1. CdHg5Se2Te4 (Cm), neutral Te_Se (next to 4 Hg), relative to the pure elements, supercell of 36 atoms: PET-MAD-S 1.6 (machine-learned potential) formation energy E_f 0.05 eV
2. BeAg2SnS4 (I-4): r²SCAN+D3(BJ) electron effective mass m* 0.21 m_0
3. MgScCu2 (Fm-3m): r2SCAN DOS within ~0.4 eV of E_F 0.592 states/eV per atom
4. Ba3Cr2S6 (R-3c), Sr_Ba, 1 in every 12 substituted: r2SCAN (remark: not the ground state) substitution energy E_sub 0.22 eV
5. RbSrSb (P4/nmm): HSE06 calculated direct band gap 1.852 eV
6. pilsenite (Bi4Te3), Lu_Bi (3-fold site), 1 in every 16 substituted: PBEsol calculated highest occupied to lowest unoccupied eigenvalue gap 0.000 eV
7. ordered CdS0.125Te0.875 (Amm2), neutral S_Te (site 2 of 4), relative to the pure elements, supercell of 32 atoms: HSE06 (remark: doubtful: it includes the strain energy of another functional's geometry) formation energy E_f 0.02 eV
8. Mg2Zn3S2O3 (P1): r2SCAN bulk modulus 104 GPa
9. Ta4V9 (R-3m), Mn_V (6-fold site), 1 in every 36 substituted: PBEsol substitution energy E_sub -0.70 eV
10. Fr2HgF2Cl2 (I4/mmm), (100) surface, 5.0 Å film: r2SCAN surface formation energy 0.19 J/m^2
11. MnFe4 (R-3m), (0001) face, 8.0 Å thick: r2SCAN DOS within ~0.2 eV of E_F 0.983 states/eV per atom, spin polarization around the Fermi energy -72.34 %, maximum local spin moment 3.397 μB
12. MoRh4 (I4/m), (110) face, 8.5 Å thick: optB86b-vdW calculated energy band gap 0.00 eV
13. ScPt2In, (110) film, about 7 Å thick, with Al for the outermost In: PBEsol average distance from each atom to its closest neighbor 2.715 Å, thickness excluding van der Waals radii 4.892 Å, nearest-neighbor distance between a substituted site and the rest of the film 2.674 Å
14. Au5AgSb (P4/mmm): PBEsol DOS within ~0.4 eV of E_F 0.402 states/eV per atom
15. Fe5Pt (R-3m), (11-20) face, 3.9 Å thick: r2SCAN (remark: not the ground state; doubtful) spin polarization around the Fermi energy -74.03 %
16. In2Ta2CO7 (P-1), near configuration: PBEsol binding energy E_b of the defect pair (negative for attraction) -5.588 eV
17. HfIn2, film, in (010) orientation,, ~14 Å thick, outermost In replaced by Sn: optB86b-vdW DOS within ~0.2 eV of E_F 0.478 states/eV per atom
18. Ir3Ge (I4/mcm), Ru_Ir (12-fold site), x_Ru = 4.17%: PBEsol DOS within ~0.4 eV of E_F 0.689 states/eV per atom
19. CdHg2SSeTe (Imm2): r2SCAN volume 30.1 Å3/atom
20. CdTe (Pbca), (010) surface, 13.8 Å film: HSE06 calculated direct band gap 2.180 eV; vs experimental value: bulk CdTe (cubic, F-43m): band gap 1.44 eV (direct)
21. CoCu2 (I4/mmm), (001) surface, 22.0 Å film: PBEsol magnetization M 0.53 Bohr magnetons per atom
22. Mg2TiIn3S8 (R-3m): HSE06 calculated highest occupied to lowest unoccupied eigenvalue gap 1.873 eV, maximum local spin moment 0.871 μB
23. MgGeP2 (I-42d), Ag substituting for Mg, 1 in 10: PBEsol (remark: doubtful) substitution energy E_sub 1.82 eV
24. Cu2ZnGeTe4 (I-4), Ta_Cu (site 2 of 2), 1 in every 8 substituted: r²SCAN+D3(BJ) (remark: doubtful: the cell isn't fully relaxed) total spin magnetic moment of the cell 0.731 μB, maximum local spin moment 0.583 μB
25. SrSnO3 (strontium stannate) (C2221): r²SCAN50 calculated maximum gap around the Fermi energy 7.032 eV, calculated highest occupied to lowest unoccupied eigenvalue gap 7.032 eV; vs experimental value: SrSnO3 (perovskite, Pnma): optical gap 4.06 eV
26. Y7FeI12 (R-3): PBEsol DOS within ~0.4 eV of E_F 0.476 states/eV per atom, spin polarization around the Fermi energy -10.26 %, maximum local spin moment 0.061 μB
27. Pd2AgSb (Fm-3m), (110) face, 6.8 Å thick: LDA (remark: doubtful) DOS within ~0.2 eV of E_F 0.504 states/eV per atom
28. Cs4ZnAs2 (R-3m), (11-20) surface, 12.3 Å film: HSE06 calculated energy band gap 0.91 eV
29. Zr7TaC4N4 (Pm), Hf_Zr (site 5 of 7), x_Hf = 7.14%: r2SCAN lattice parameter a 7.789 Å, length of lattice vector b 3.211 Å, c 7.859 Å, mean distance between the dopant and its 6 nearest neighbours 2.282 Å, relative change in volume per atom -0.247 %
30. TaW3S7Te (P3m1): BEEF-vdW DOS within ~0.4 eV of E_F 0.219 states/eV per atom
31. MnP-type platinum monogermanide (Pnma), (110) face, 6.2 Å thick: WC DOS within ~0.2 eV of E_F 0.389 states/eV per atom
32. Si2Ge3C3 (Cm): rev-vdW-DF2 volume 14.0 Å3/atom